First-principles data

| compound | system | theory | remark | result |
|---|---|---|---|---|
| solution-phase Si-Si bond oxidation of SiH2(SiH3)-SiH3 (Si cluster model, oxidizer: H2SO5, solvent: water) | 3 additional explicit water molecules, 1 M preassociated etchant, single-step oxidation | ωB97M-V/C-PCM//B3LYP-D4 | this method missed its lab check | Gibbs free energy of activation ΔG‡ at 25 °C for the greatest climb from the reactants or any previously reached minimum 145.1 kJ mol⁻¹; log₁₀(k_TST/s⁻¹) per bond (25 °C, [preassociated etchant] = 1 M) -12.6 |
| the aqueous cleavage of the Si-N bond of SiF3-NHSiH3 (a cluster model of silicon nitride) by NH3 | 3 further explicit waters, etchant at 1 mol/L, associative path | DLPNO-CCSD(T)/CBS//B3LYP-D4 plus ωB97M-V/SMD solvation | this method missed its lab check; ωB97M-V's Si-N barriers are far below those from measured etch rates | Gibbs free energy of activation ΔG‡ at 25 °C for the greatest climb from the reactants or any previously reached minimum 51.2 kJ mol⁻¹; log10 of the reaction rate per bond in 1/s from the Eyring equation at 25 °C with 1 M etchant 3.8 |
| aqueous cleavage of the Si-Si bond of Si(BH3⁻)(SiH3)(OH)-SiH3 (a cluster model of silicon with boron) by HF2⁻ | direct mechanism with no adduct intermediate, 3 additional explicit waters, etchant concentration 1 mol/L | r2SCAN-D4/SMD//B3LYP-D4 | this method missed its lab check; continuum solvation is poor at so high a charge | Gibbs free energy of activation ΔG‡ at 25 °C for the greatest climb from the reactants or any previously reached minimum 88.4 kJ mol⁻¹; log10 of the reaction rate per bond in 1/s from the Eyring equation at 25 °C with 1 M etchant -2.7 |
| hydrolytic cleavage of the Si-Si bond of Si(OH)3-SiH2OH in liquid water (cluster model for Si) | associative mechanism in pure water, 3 extra explicit H2O, alternative to the lowest-energy path found | ωB97M-V/C-PCM//B3LYP-D4 | this method missed its lab check | Gibbs free energy of activation ΔG‡ at 25 °C for the greatest climb from the reactants or any previously reached minimum 111.2 kJ mol⁻¹ |
| aqueous cleavage of the Si-N bond of Si(NH2)3-NH2 (a cluster model of silicon nitride) by water (helped by NH4⁺) | 1 M etchant, 3 more waters treated explicitly, associative channel, distinct from the lowest-lying path found | ωB97M-V/SMD//B3LYP-D4 | this method missed its lab check; ωB97M-V's Si-N barriers are far below those from measured etch rates | Gibbs free energy of activation ΔG‡ at 25 °C for the greatest climb from the reactants or any previously reached minimum 46.0 kJ mol⁻¹ |
| aqueous oxidation of the Si-H bond of Si(SiH3)(CH3)(OH)-H (a cluster model of silicon with carbon) by H2O2 | concerted oxidation pathway, an alternative to the lowest one located, 3 additional explicit waters, etchant concentration 1 mol/L | LC-ωPBE-D3(BJ)/SMD//B3LYP-D4 | this method missed its lab check | Gibbs free energy of activation ΔG‡ at 25 °C for the greatest climb from the reactants or any previously reached minimum 186.4 kJ mol⁻¹ |
| hydrolytic Si–N scission mediated by aqueous H2SO4 in a Si(NHSiH3)2(OH)-NHSiH3 cluster representing silicon nitride | with 3 extra waters treated explicitly, 1 mol L⁻¹ preassembled etchant, via an associative path other than the lowest path identified | r2SCAN-D4/SMD//B3LYP-D4 | this method missed its lab check; ωB97M-V's Si-N barriers are far below those from measured etch rates | Gibbs free energy of activation ΔG‡ at 25 °C for the greatest climb from the reactants or any previously reached minimum 37.1 kJ mol⁻¹ |
| H3O⁺-assisted cleavage of the Ge–O bond by HF in water for the GeCl(OH)2-OGeH3 cluster model of GeO2 | 3 additional explicit water molecules, 1 M preassociated etchant, associative pathway | ωB97M-V/C-PCM//B3LYP-D4 | this method missed its lab check | Gibbs free energy of activation ΔG‡ at 25 °C for the greatest climb from the reactants or any previously reached minimum 49.5 kJ mol⁻¹; log₁₀(k_TST/s⁻¹) per bond (25 °C, [preassociated etchant] = 1 M) 4.1 |
| the aqueous cleavage of the Si-N bond of Si(NH2)-NH at a corner of the cage Si4(NH)6, whose other corners bear H (a cluster model of silicon nitride) by acid hydrolysis with H3O⁺ | 3 further explicit waters, etchant at 1 mol/L, an alternative to the lowest path found, direct path with no adduct | r2SCAN-D4/SMD//B3LYP-D4 | this method missed its lab check; ωB97M-V's Si-N barriers are far below those from measured etch rates | Gibbs free energy of activation ΔG‡ at 25 °C for the greatest climb from the reactants or any previously reached minimum 21.0 kJ mol⁻¹ |
| Si–O bond-breaking reaction of the SiO2 model cluster Si(OH)3-OSi(OH)3 with HF and HCl in water | with 3 extra waters treated explicitly, 1 mol L⁻¹ preassembled etchant, via an associative path other than the lowest path identified | ωB97M-V/C-PCM//B3LYP-D4 | this method missed its lab check | Gibbs free energy of activation ΔG‡ at 25 °C for the greatest climb from the reactants or any previously reached minimum 56.7 kJ mol⁻¹ |
| reaction of H3PO4 with the Si(OH)2O(SiH2O)2 ring (a cluster representing strained SiO2) in water that breaks the Si–O bond of Si(OH)2-O | with 3 extra explicit water molecules and 1 M etchant, via an associative route | r2SCAN-D4/SMD//B3LYP-D4 | this method missed its lab check | Gibbs free energy of activation ΔG‡ at 25 °C for the greatest climb from the reactants or any previously reached minimum 63.7 kJ mol⁻¹; log10 of the reaction rate per bond in 1/s from the Eyring equation at 25 °C with 1 M etchant 1.6 |
| water attack on cluster-modeled SiO2 (Si(OH)3-OSi(OH)3) with Si-O bond rupture in aqueous solution | associative mechanism in pure water, 3 extra explicit H2O, alternative to the lowest-energy path found | ωB97M-V/C-PCM//B3LYP-D4 | this method missed its lab check | Gibbs free energy of activation ΔG‡ at 25 °C for the greatest climb from the reactants or any previously reached minimum 86.3 kJ mol⁻¹ |
| aqueous oxidation of the Si-H bond of SiH-H on an edge of a ten-atom cage cut from silicon and capped with H, as on a (100) face (a cluster model of silicon) by H2O2 | concerted oxidation pathway, an alternative to the lowest one located, 3 additional explicit waters, etchant concentration 1 mol/L | ωB97M-V/C-PCM//B3LYP-D4 | this method missed its lab check; probably too high, as this functional overestimates saddles with a long O-O bond | Gibbs free energy of activation ΔG‡ at 25 °C for the greatest climb from the reactants or any previously reached minimum 181.1 kJ mol⁻¹ |
| B-O hydrolysis step in the dissolution of borosilicate glass by liquid water (cluster model B(OH)F-OSi(OH)3) | associative reaction in pure water with 3 more waters included explicitly | r2SCAN-D4/SMD//B3LYP-D4 | this method missed its lab check | Gibbs free energy of activation ΔG‡ at 25 °C for the greatest climb from the reactants or any previously reached minimum 28.7 kJ mol⁻¹; lg(k/s⁻¹) per bond from Eyring theory in pure H2O at 25 °C 7.8 |
| hydrolysis of the Si–Cl bond of SiCl3-Cl in water | associative mechanism in pure water, 3 extra explicit H2O, alternative to the lowest-energy path found | ωB97M-V/SMD//B3LYP-D4 | this method missed its lab check | Gibbs free energy of activation ΔG‡ at 25 °C for the greatest climb from the reactants or any previously reached minimum 48.1 kJ mol⁻¹ |
| the aqueous cleavage of the Si-Si bond of SiH2(OH)-SiH2CH3 (a cluster model of carbon-doped silicon) by F⁻ | 3 further explicit waters, etchant at 1 mol/L, associative path | ωB97M-V/SMD//B3LYP-D4 | this method missed its lab check | Gibbs free energy of activation ΔG‡ at 25 °C for the greatest climb from the reactants or any previously reached minimum 81.0 kJ mol⁻¹; log10 of the reaction rate per bond in 1/s from the Eyring equation at 25 °C with 1 M etchant -1.4; log10 of the bimolecular Eyring rate constant per bond (L mol⁻¹ s⁻¹, 25 °C, dilute limit) -1.4 |
| silicon–carbon bond rupture by F⁻ together with NH4⁺ in water for the Si(OH)3–CH3 cluster representing a low-k organosilicate | 3 additional explicit water molecules, 1 M preassociated etchant, associative pathway | ωB97M-V/SMD//B3LYP-D4 | this method missed its lab check | Gibbs free energy of activation ΔG‡ at 25 °C for the greatest climb from the reactants or any previously reached minimum 164.0 kJ mol⁻¹; log₁₀(k_TST/s⁻¹) per bond (25 °C, [preassociated etchant] = 1 M) -15.9 |
| aqueous acid attack by H3O⁺ on cluster-modeled low-k organosilicate (Si(CH3)2(OH)-CH3) with hydrolytic Si-C bond rupture | reactants plus 3 explicit H2O, etchant conc. 1 M, dissociative mechanism | LC-ωPBE-D3(BJ)/SMD//B3LYP-D4 | this method missed its lab check; probably too high, as the hydronium must stay beside the bond | Gibbs free energy of activation ΔG‡ at 25 °C for the greatest climb from the reactants or any previously reached minimum 160.1 kJ mol⁻¹; log10 of the reaction rate per bond in 1/s from the Eyring equation at 25 °C with 1 M etchant -15.3 |
| the aqueous oxidation of the Si-Si bond of SiH(OH)-SiH2 in the ring SiH(OH)(SiH2)3 (a cluster model of amorphous silicon) by peracetic acid | 3 further explicit waters, etchant at 1 mol/L, multistep oxidation | ωB97M-V/C-PCM//B3LYP-D4 | this method missed its lab check | Gibbs free energy of activation ΔG‡ at 25 °C for the greatest climb from the reactants or any previously reached minimum 78.0 kJ mol⁻¹; log10 of the reaction rate per bond in 1/s from the Eyring equation at 25 °C with 1 M etchant -0.9 |
| Si-O bond-breaking step in wet etching of low-k SiCOH (modeled by the Si(CH3)(OH)2-OSiH3 cluster) by H3PO4 in water | 1 M etchant, 3 more waters treated explicitly, associative channel, distinct from the lowest-lying path found | r2SCAN-D4/SMD//B3LYP-D4 | this method missed its lab check; a structure keeps a stray imaginary mode | Gibbs free energy of activation ΔG‡ at 25 °C for the greatest climb from the reactants or any previously reached minimum 81.3 kJ mol⁻¹ |
| solution-phase Si-Si bond oxidation of Si(SiH3)2(OH)-SiH3 (Si cluster model, oxidizer: H2O2, solvent: water) | explicit solvation by 6 extra H2O, etchant conc. 1 M, nonconcerted oxidation, alternate mechanism to the lowest found | ωB97M-V/C-PCM//B3LYP-D4 | this method missed its lab check | Gibbs free energy of activation ΔG‡ at 25 °C for the greatest climb from the reactants or any previously reached minimum 98.6 kJ mol⁻¹ |
| HF-assisted H2O2 oxidation of the Si-Si bond of the Si model cluster Si(OH)3-SiH3 in aqueous solution | 3 extra explicit H2O, preassociated etchant at 1 mol/L, multistep oxidation | LC-ωPBE-D3(BJ)/SMD//B3LYP-D4 | this method missed its lab check | Gibbs free energy of activation ΔG‡ at 25 °C for the greatest climb from the reactants or any previously reached minimum 118.4 kJ mol⁻¹; log₁₀(k_TST/s⁻¹) per bond (25 °C, [preassociated etchant] = 1 M) -7.9 |
| the aqueous cleavage of the Si-N bond of Si(NH2)-NH at a corner of the cage Si4(NH)6, whose other corners bear H (a cluster model of silicon nitride) by water (helped by H3PO4) | 3 further explicit waters, etchant at 1 mol/L, associative path | ωB97M-V/C-PCM//B3LYP-D4 | this method missed its lab check; ωB97M-V's Si-N barriers are far below those from measured etch rates | Gibbs free energy of activation ΔG‡ at 25 °C for the greatest climb from the reactants or any previously reached minimum 24.7 kJ mol⁻¹; log10 of the reaction rate per bond in 1/s from the Eyring equation at 25 °C with 1 M etchant 8.5 |
| the aqueous cleavage of the Si-F bond of Si(SiH3)3-F (a cluster model of silicon after a halogen's etch) by water (helped by HF) | 3 further explicit waters, etchant at 1 mol/L, associative path | DLPNO-CCSD(T)/CBS//B3LYP-D4 plus ωB97M-V/SMD solvation | this method missed its lab check | Gibbs free energy of activation ΔG‡ at 25 °C for the greatest climb from the reactants or any previously reached minimum 88.1 kJ mol⁻¹; log10 of the reaction rate per bond in 1/s from the Eyring equation at 25 °C with 1 M etchant -2.6 |